Calculated properties

wurtzite GaN, As–B defect pair (As_N–B_Ga), charge +1, Cs symmetry, local vibrational mode: the highest of 7 by r²SCAN → share of the mode's kinetic energy (on the defect's B) 0.56, share of the mode's kinetic energy (on an N 1.57 Å from the defect's B) 0.18, share of the mode's kinetic energy (on an N 1.58 Å from the defect's B, the higher in share of 2 such) 0.07, share of the mode's kinetic energy (on an N 1.58 Å from the defect's B, the lower in share of 2 such) 0.07, angle of the motion from the c axis (for the defect's B) 67 degrees
amorphous In-Ga-Zn oxide (In:Ga:Zn = 4:1:1), metal with a share of the trapped electrons at interstitial H (charge -1; with two electrons trapped on metals) by HSE06 ΔSCF on r2SCAN geometries (remark: not checked against measurements; a learned potential made the glass; some sites may ionize in a larger cell; some sites aren't minima in HSE06; most sites include a lasting rearrangement of the glass; most sites are probably less stable than at charge +1) → scatter (1σ) of the core-level In 3d binding-energy shift (over 46 sites where that is In) 0.37 eV
pristine Rh(111), C atom (in C4H9S; bonded to 2 H and 2 C; one of 2 alike) of reacted BuSH (split into C4H9S (on Rh) and H (on Rh)), coverage = 1.01/nm2 by RPBE ΔSCF on r2SCAN+rVV10 geometries (remark: not checked against measurements; other products may be lower) → core-level C 1s binding-energy shift (relative to C bonded to 2 H and 2 C in gaseous BuSH, the lower in binding energy of 2 such, after adding the adsorbate-free surface's work function) -1.24 eV
amorphous In-Zn-O with In:Zn = 1:3, Zn atom (bonded to 4 O; 2.24 Å from the defect) at interstitial H (charge -1; as a hydroxyl; nearest metals Zn at 2.2 Å, Zn at 2.4 Å, Zn at 2.5 Å, Zn at 2.5 Å and Zn at 2.6 Å) by r²SCAN (remark: not checked against measurements; a learned potential made the glass; it may ionize in a larger cell; metals trap two of the electrons, and in HSE06 such forms are almost never as stable as charge +1; without the cell's charged background, about 0.2 eV higher per unit of positive charge; with the core hole its sign may differ) → initial-state Zn 1s binding-energy shift (relative to its element's mean in the defect-free film) 0.41 eV, initial-state Zn 1s binding-energy shift (relative to the same atom without the defect) 0.22 eV
4H-SiC, Al–F defect pair (Al_Si–F_C), 4H polytype, charge +1, spin 1/2, on the hexagonal site of Si and the quasi-cubic site of C, about Cs symmetry, nucleus: Si with 3 C at 1.83 to 1.85 Å, with the most spin, mean of 2 alike by PBEsol on HSE06 geometries (remark: this charge is never the stable one) → net spin on the atom (in its Voronoi cell) 0.212 electrons
Cl diffusion along the Σ3 (110) twist grain boundary in bcc Mo by r²SCAN (remark: this method missed its lab check) → energy of the substitutional Cl above the most stable state of Cl there 0.00 eV, energy of the pair of substitutional Cl and a vacancy on Mo sites above the most stable state of Cl there 1.33 eV, energy of the Cl interstitial or interstitialcy above the most stable state of Cl there 1.34 eV
amorphous Ga-Zn-O with Ga:Zn = 1:1, H atom (of a hydroxyl; nearest O at 0.976 and 2.14 Å; its O has Zn at 1.92 Å (which has 4 O), Zn at 2.11 Å (4 O), Zn at 2.21 Å (4 O)) at interstitial H (charge +1; as a hydroxyl; nearest metals Zn at 2.4 Å, Zn at 2.4 Å, Zn at 2.4 Å, Zn at 2.7 Å and Ga at 2.7 Å) by HSE06 on r2SCAN geometries (remark: such values missed their lab check, which had only other elements; a learned potential made the glass) → quadrupole coupling C_Q of ²H 0.268 MHz, field-gradient asymmetry η 0.06
monoclinic ZrO2, Ge–Ti defect pair (Ge_Zr–Ti_Zr), charge state -2 by r²SCAN (remark: such values missed their lab check, which had only other elements) → initial-state Zr 3d binding-energy shift from the perfect crystal (one atom 3.1 Å from the defect's centre) -0.29 eV, initial-state Zr 3d binding-energy shift from the perfect crystal (one atom 5.2 Å from the defect's centre) -0.38 eV
fluorine substituting for oxygen in amorphous indium gallium zinc oxide (In:Ga:Zn = 5:1:3), at an O site with original Zn–O bonds of 1.91 and 1.98 Å and In–O bonds of 2.29 and 2.50 Å by DD-PBE0 (remark: a learned potential made the glass; not checked against measurements; one site in one model; includes a lasting rearrangement of the glass) → Fermi level, counted upwards from the conduction band minimum, at which the ion takes two electrons and parts into a neutral O vacancy and a distant ion (charge +1) 1.05 eV
Ru(chd) adsorbed on Ru(10-15) precovered with 11.8 O per nm², 1.35 nm² cell, chd: 1,3-cyclohexadiene by RPBE//rev-vdW-DF2 (remark: the same calculation in rev-vdW-DF2 missed its lab check on clean surfaces; the layer rearranges into a higher form than its reference, and a lower one may exist; the search may have missed a lower arrangement of the layer; it binds differently on the clean surface) → change in adsorption energy from the clean surface (positive if weaker) 1.71 eV
amorphous In-Zn oxide (In:Zn = 1:2), O atom (neighbours Zn at 1.97 Å (which has 4 O), Zn at 2.02 Å (4 O), Zn at 2.12 Å (5 O), In at 2.44 Å (6 O)), defect-free, quenched sample 3, 1 eV broadening, energy scale calibrated to ZnO's measured peak by r2SCAN with half a core hole (remark: not checked against measurements; a learned potential made the glass) → peak cross-section of the O K-edge absorption (1st of 4 peaks) 1.09 Mb, peak cross-section of the O K-edge absorption (2nd of 4 peaks) 1.01 Mb, peak cross-section of the O K-edge absorption (3rd of 4 peaks) 0.82 Mb, peak cross-section of the O K-edge absorption (4th of 4 peaks) 0.56 Mb
Nb2N in P-31m, vacancy-assisted Mn migration, substitutional on the Nb site, paired with V_Nb by r²SCAN (remark: not checked against measurements; activation energies built on it missed their lab check) → migration barrier (within the (001) plane) 2.99 eV, upper bound on the migration barrier (in all three dimensions) 3.46 eV, top of the highest hop in which the guest moves (above the lowest guest-vacancy pair) 2.02 eV
zinc-blende ZnS(110), with one H2S for each top Zn, a third of them split into SH and H, etch step *Zn + *SH + HCl(g) → *Zn-Cl + H2S(g) (HCl turning SH into H2S), 1.22 nm² cell by HSE06-D3(BJ)//r2SCAN+rVV10 (remark: not checked against measurements; the reference surface relaxed to a lower form) → activation barrier (from the adsorbed state) 0.47 eV, transition-state energy (relative to the separated reactants) 0.10 eV, reverse barrier (from an intermediate) 0.04 eV
zinc-blende SiGe in F-43m, P on Si's site next to a vacancy of Si, an ordered alloy, net spin 2 μB at charge -1 and 1 μB at charge -2 by r²SCAN (remark: the same atoms are lower as another defect; the spin is unsure; such energies were too low in their lab check) → vertical photoionization energy (electron release from charge -2) 0.28 eV, vertical emission energy if radiative (hole capture at charge -2) 0.49 eV, vertical photoionization energy (hole release from charge -1) 0.74 eV
dissociation of adsorbed MoOCl4 into adsorbed MoCl4 and O on the Mo-covered, Si-terminated Mo3Si(110) surface (17.7 Mo nm⁻²), surface cell area 1.35 nm² by r2SCAN+rVV10//rev-vdW-DF2 (remark: the same calculation in rev-vdW-DF2 missed its lab check on clean surfaces' barriers; an adsorbed state may be short-lived; it may split as it lands; the saddle has no imaginary mode on a rigid slab; a reactant or product has no intact minimum) → activation barrier from the adsorbed reactant 0.23 eV
OH-covered (0001) face of α-Al2O3 bearing 15.3 bridging OH groups per square nanometre, ordered monolayer of the aminosilane C15H33NSi (O-H* + R-SiMe2(NMe2) → O-SiMe2R* + HNMe2, R = undec-10-enyl), 2-molecule cell, 2.56 molecules/nm² by r2SCAN+rVV10 on rev-vdW-DF2 geometries (remark: not checked against measurements) → reaction energy per molecule (from the uncoated surface and the gas, negative if favourable) -0.97 eV
amorphous In-Ga-O with In:Ga = 1:5, Ga atom (neighbours O at 1.84, 1.85 and 1.88 Å; H at 1.66 Å; nearest metal Ga at 3.10 Å; 1.66 Å from the defect) at an O vacancy holding one H (charge +1; as H on metal; the missing O was bonded to 3 Ga; nearest metals Ga at 1.7 Å, Ga at 2.1 Å, Ga at 2.2 Å, Ga at 3.4 Å and Ga at 3.6 Å) by LAK on r2SCAN geometries (remark: such values missed their lab check; a learned potential made the glass; the structure isn't a minimum in HSE06) → quadrupole coupling C_Q of ⁷¹Ga -16.2 MHz, field-gradient asymmetry η 0.68
a-SiO2 (4.1 OH/nm²), band of the O-H stretch of OH bonded to Si (2 modes per cell) at the reacting site after the step O-H* + O-Ru(C5H5)* → (O)2Ru* + CpH (earlier: RuCp2 binds at O-H and loses Cp as CpH), cell area 1.5 nm² by PBEsol (remark: one small patch, and a learned potential made the glass; the product may have lower forms) → mean length of the stretching bonds 0.970 Å
cubic Y2O3 in Ia-3, Hf–vacancy defect pair (Hf_Y–Vac_Y), charge -1, spin 1/2, on the Y site with 6 O at a mean 2.28 Å and the Y site with 6 O at a mean 2.28 Å, about C1 symmetry, nucleus: O with 3 Y at 2.28 to 2.40 Å, with the most spin by r2SCAN on HSE06 geometries (remark: this charge is never the stable one) → quadrupole coupling eQVzz/h of ¹⁷O -14.2 MHz, net spin on the atom (in its Voronoi cell) 0.788 electrons
amorphous HfO2/amorphous SiO2 heterostructure, Hf atom (bonded to 5 O at 1.95 to 2.20 Å and 1 H at 2.02 Å; bonded to the added H; 0.8 Å into the amorphous HfO2 from the interface) at an O vacancy with added H (charge +1; 1.2 Å into the amorphous HfO2 from the interface) in a stack by HSE06 (remark: one small model of the interface) → intrinsic-atomic-orbital (IAO) charge of Hf (ground state) 1.56 e
AlN in P63mc, Na interstitial at a threading edge dislocation, Burgers vector 1/3⟨11-20⟩, line along [0001], glide plane (1-100), core structure: 4 ring, one defect per 10.0 Å of line by HSE06 on r2SCAN geometries (remark: the same calculation in r2SCAN missed its lab check in Si; the clean core has a lower form, which was corrected for; the core shifts or is rebuilt, so it depends on the defects' spacing) → binding energy to the dislocation (positive if they attract, Fermi level 0.5 eV above the valence band) 3.46 eV, binding energy to the dislocation (positive if they attract, Fermi level 3.72 eV above the valence band) 5.34 eV
H-terminated Si(111), reaction GeH3SiH3(g) + H* → SiH3* + GeH4(g) (exchange with a surface group; the molecule's Si atom gives one of its own H atoms to the leaving group, and takes the surface's) at a surface Si atom, 1.15 nm² supercell by HSE06-D3(BJ)//r2SCAN+rVV10 with a CCSD(T) cluster correction (remark: not checked against measurements) → activation barrier (from the adsorbed state) 2.03 eV, transition-state energy (relative to the separated reactants) 1.73 eV, reverse barrier (from the adsorbed products) 2.20 eV, overall barrier (largest rise from any state to a later one, desorption included) 2.03 eV
Zn on Al's site near the interface of amorphous Al2O3 on amorphous In3GaZn2O8, 1.3 Å into the amorphous Al2O3 from interface 1, at a site bonded to 4 O, Fermi level at the VBM of amorphous In3GaZn2O8, against hcp Zn and fcc Al by r²SCAN (remark: one site in one model; not checked against measurements) → formation energy (charge 0) 5.64 eV, formation energy (charge -1) 5.95 eV
HfO2 in Pca21, Ti on Hf's site, charge +2, spin 1, about C1 symmetry, nucleus: Hf with 7 O at 2.09 to 2.21 Å, 2.17 Å from the atom with the most spin by HSE06 (remark: hardly checked against measurements for such a metal; a lower, rearranged state exists; the electron may be partly the host's own; the isotropic part lacks core polarization) → isotropic ¹⁷⁷Hf hyperfine coupling a -9.81 MHz, axial ¹⁷⁷Hf hyperfine coupling b (A∥ = a + 2b) -0.40 MHz